Simulation summary

Formula; Symmetry; Case; Method; Remark; Result
trigonal ZnMgO2; P3m1; under uniaxial strain of -1% in the [0001] direction; PET-OMAD-S+D3(BJ) (machine-learned potential); -; "energy relative to the unstrained cell 0.303 meV/atom; uniaxial stress, positive in tension -0.840 GPa"
Pb2ZrTiO6; P4mm; -2% uniaxial strain along [110]; PET-OMAD-S+D3(BJ) (machine-learned potential); doubtful: it relaxed to a cell whose proportions differ from the given one's by over 8%; "energy relative to the unstrained cell 3.010 meV/atom; uniaxial stress, positive in tension -3.632 GPa"
orthorhombic Ga5AsSb4; Imm2; under uniaxial strain of -0.75% in the [100] direction; PBE; -; "energy relative to the unstrained cell 0.461 meV/atom; uniaxial stress, positive in tension -0.607 GPa"
Li3CuB4C4; P2/m; +1.5% uniaxial strain along [001]; PBEsol; -; "energy relative to the unstrained cell -0.010 meV/atom; uniaxial stress, positive in tension 0.382 GPa"
rhombohedral Al3Ni2Co2; R-3m; (0001) plane strained biaxially by +2.4%; PET-OMat-S (machine-learned potential); -; "energy relative to the unstrained cell 11.79 meV/atom; mean in-plane stress, positive in tension 6.018 GPa"
monoclinic Co2GeSi; P21; strained +2.25% in shear between [010] and [001]; LDA; -; "energy relative to the unstrained cell 1.993 meV/atom; shear stress 2.601 GPa"
trigonal PtCo10Fe3; P3m1; (0001) plane strained biaxially by +2%; EAM (force field); -; "energy relative to the unstrained cell 7.984 meV/atom; mean in-plane stress, positive in tension 5.341 GPa"
2H-NbLiS2; -; under uniaxial strain of -1.2% in the [11-20] direction; PBEsol; -; "energy relative to the unstrained cell 1.406 meV/atom; uniaxial stress, positive in tension -2.276 GPa"
orthorhombic Zr5HfN6; Pmmm; strained +3.6% in shear between [010] and [100]; PET-OMat-S (machine-learned potential); -; "energy relative to the unstrained cell 4.958 meV/atom; shear stress 3.712 GPa"
rhombohedral Cr2O3; R-3c; +1% (11-20) biaxial strain, out-of-plane dimension fixed; PET-OMat-S (machine-learned potential); -; "energy relative to the unstrained cell 2.806 meV/atom; mean in-plane stress, positive in tension 4.300 GPa"
orthorhombic NiPt2Pd; Pmmm; under uniaxial strain of -2.4% in the [010] direction; EAM (force field); -; "energy relative to the unstrained cell 2.313 meV/atom; uniaxial stress, positive in tension -2.080 GPa"
orthorhombic Zr2BiKO6; Pmm2; under uniaxial strain of +3.6% in the [010] direction; PBE; -; "energy relative to the unstrained cell 8.323 meV/atom; uniaxial stress, positive in tension 4.944 GPa"
Zn4GeSiO8; I-4; -1% uniaxial strain along [110]; r2SCAN; -; "energy relative to the unstrained cell 0.404 meV/atom; uniaxial stress, positive in tension -1.111 GPa"
trigonal Zn2HgSeTe2; P3m1; (0001) plane strained biaxially by -3.6%; Stillinger-Weber (force field); -; "energy relative to the unstrained cell 23.27 meV/atom; mean in-plane stress, positive in tension -4.205 GPa"
monoclinic InSc4YN6; Cm; strained +3.6% in shear between [010] and [001]; PBEsol; -; "energy relative to the unstrained cell 6.500 meV/atom; shear stress 4.844 GPa"
monoclinic Ga5InN6; Cm; (001) plane strained biaxially by -0.5%; SevenNet-0 (machine-learned potential); -; "energy relative to the unstrained cell 0.542 meV/atom; mean in-plane stress, positive in tension -1.407 GPa"
tetragonal AlGa2PAs2; I-4m2; under uniaxial strain of +0.75% in the [100] direction; PBEsol; -; "energy relative to the unstrained cell 0.408 meV/atom; uniaxial stress, positive in tension 0.864 GPa"
Hf2GeSiO8; I-4; -3% uniaxial strain along [100]; MACE-MPA-0 (machine-learned potential); -; "energy relative to the unstrained cell 8.890 meV/atom; uniaxial stress, positive in tension -9.038 GPa"
rhombohedral Al2Ga2InN5; R3m; -2.4% (11-20) biaxial strain, out-of-plane dimension fixed; PET-OMat-S (machine-learned potential); -; "energy relative to the unstrained cell 18.93 meV/atom; mean in-plane stress, positive in tension -10.91 GPa"
orthorhombic NiFeB2; Pmn21; strained +2.25% in shear between [001] and [010]; PBE; -; "energy relative to the unstrained cell 1.602 meV/atom; shear stress 2.892 GPa"
monoclinic AuLiI4; P21/c; (001) plane strained biaxially by +0.5%; PET-OMAD-S+D3(BJ) (machine-learned potential); -; "energy relative to the unstrained cell 0.179 meV/atom; mean in-plane stress, positive in tension 0.189 GPa"
orthorhombic SrI2; Pnma; under uniaxial strain of +0.75% in the [100] direction; PET-MAD-S 1.6 (machine-learned potential); -; "energy relative to the unstrained cell 0.170 meV/atom; uniaxial stress, positive in tension 0.164 GPa"
hexagonal Ni2P; -; under uniaxial strain of -3.6% in the [0001] direction; PBE; doubtful; energy relative to the unstrained cell 5.107 meV/atom
Si2GeSn; R3m; +1.6% uniaxial strain along [1-100]; PET-MAD-S 1.6 (machine-learned potential); -; "energy relative to the unstrained cell 1.690 meV/atom; uniaxial stress, positive in tension 1.424 GPa"